aqueous equilibrium [TeF5]⁻ + F⁻ ⇌ [TeF6]²⁻ / ωB97M-V/C-PCM//B3LYP-D4 with no outer waters (remark: the same calculation in ωB97M-V/SMD missed its lab check) / log10 of the binding constant at 25 °C -3.1
B2 RhBe, r2SCAN structure / LAK + Boltzmann transport with a constant relaxation time (remark: the same calculation in r2SCAN missed its lab check on Hall coefficients for a constant mean free path) / ordinary weak-field Hall coefficient at 295 K (negative if electron-like) 1.13 ×10⁻¹⁰ m³/C
8-cation-layer unsupported (101) slab of polar Pmn2_1 HfO2, indexed on a 3.4 × 5.1 × 3.8 Å cell, bare, faces named by its polarization as cut / r2SCAN+rVV10 (remark: not checked against measurements; the film left that phase as it relaxed, and what it became depends on the search) / mean bond length in cation layer 7 (counted from the polarization's positive face) 2.118 Å / mean bond length in cation layer 8 (counted from the polarization's positive face) 2.061 Å
H/Si0.5Ge0.5(100)-(2×1) at a coverage of one H on each dimer atom, etch step (*Ge)(*GeH)(*Si)Si(OH) + H2O(g) + H2O(g) → (*Ge)(*GeH)Si(OH)2 + *SiH + H2O(g) (H2O breaking the Si-Si back bond, with a second H2O as the proton's relay), at the Si that starts bonded to O at 1.66, Si at 2.36, Ge at 2.41 and Ge at 2.47 Å, whose 2.36 Å bond breaks, 1.22 nm² cell / transition-state theory on rev-vdW-DF2//r2SCAN+rVV10 (remark: r2SCAN+rVV10 missed its lab check on barriers; one random arrangement of the alloy) / log10 of the rate constant of crossing the barrier in s⁻¹ (from the adsorbed state, 25 °C) -11.8 / log10 of the rate constant of crossing the barrier in s⁻¹ (from the adsorbed state, 250 °C) -2.2 / log10 of the rate constant of crossing the barrier in s⁻¹ (from the adsorbed state, 600 °C) 2.9
fully OH-covered Si-face 4H-SiC(0001) surface (one OH on each surface Si), band of the antisymmetric Si-O stretch of O bonded to two Si (one mode per cell) at the reacting site after the step O-H* + SiMe3(NMe2) → O-SiMe3* + HNMe2, 1.0 nm² cell / rev-vdW-DF2 (remark: an idealized termination; the product may have lower forms) / harmonic wavenumber 1009 cm-1
OSG network (SiCOH) of composition Si22C22O33H66 with as many CH3 groups as silicon atoms, reaction Si-CH3 + HCl → Si-Cl + CH4 of one molecule with one Si-CH3 bond, at one 1.84 Å bond picked for a low transition state, with the attacked Si bonded to 3 O and 1 C, and the leaving C to 3 H and 1 Si at angles of 111°, 111° and 112° to the bond / transition-state theory on r2SCAN+rVV10 (remark: not checked against measurements; the glass is a bond-switching model; no tunnelling or back reaction) / log10 of the prefactor in s⁻¹ (including the zero-point term, 25 °C) 11.9 / log10 of the rate constant in s⁻¹ (once the molecule is beside the bond, 400 °C) -0.5 / log10 of the rate per bond in s⁻¹ (in equilibrium with the gas at 1 bar, 400 °C) -3.9 / log10 of the prefactor in s⁻¹ (including the zero-point term, 400 °C) 12.1 / log10 of the rate constant in s⁻¹ (once the molecule is beside the bond, 900 °C) 4.9 / log10 of the rate per bond in s⁻¹ (in equilibrium with the gas at 1 bar, 900 °C) 0.3
α-Al2O3 [#167], Br substituting for O, net spin 0 μB at charge +5 and 1 μB at charge +4 / r2SCAN (remark: it has rearranged away from the named sites; one charge is never the lowest (negative U); an unsure charge correction; such barriers missed their lab check, and real ones can be far lower) / classical capture barrier from the configuration-coordinate curves (hole capture at charge +4) 0.39 eV / Marcus capture barrier (hole capture at charge +4) 0.35 eV
Si [#227], in shear on (001) along [110], other stresses relaxed / r2SCAN (remark: on a coarse k-mesh that may miss the band edges) / band gap (at r2SCAN's highest stress) 0.00 eV
gas-phase ion-pair formation e⁻ + GeF4(OMe2) → GeF3(OMe2)⁺ + F⁻ + e⁻ / PBE0-D3(BJ)//ωB97X-D3(BJ) (remark: not checked against measurements) / thermochemical threshold energy at 0 K 8.88 eV
gaseous Co(MeCp)(CO)2, name: dicarbonyl(methylcyclopentadienyl)cobalt / ωB97M-V//ωB97X-D3(BJ) (remark: the double hybrid and the other functionals disagree) / vertical ionization energy 7.24 eV / adiabatic ionization energy 6.72 eV
the reaction AlCpCl2* → AlCpCl* + Cl* on Al-terminated γ-TiAl(110) / harmonic transition-state theory on rev-vdW-DF2 (remark: this method missed its lab check on barriers) / log10 of the forward rate constant in s⁻¹ (200 °C) 11.4 / log10 of the forward rate constant in s⁻¹ (300 °C) 11.7 / log10 of the forward rate constant in s⁻¹ (400 °C) 11.8 / log10 of the backward rate constant in s⁻¹ (300 °C, per site at unit coverages) 12.4 / log10 of the reaction probability per collision from the gas (300 °C) 0.0
GaN(0001), with three Cl for every four top Ga atoms, etch step *GaCl + HCl(g) → *GaCl-Cl + H (on 1 N) (HCl splitting its H-Cl bond), at a site where one N atom starts bonded to Ga at 1.93, Ga at 1.94, Ga at 1.95, Ga at 1.98 Å, 1.05 nm² cell / r2SCAN+rVV10 (remark: not checked against measurements; the polar slab has an unscreened field) / adsorption energy before reaction (negative if bound) -0.20 eV / reaction energy (from the separated reactants to the product) 0.77 eV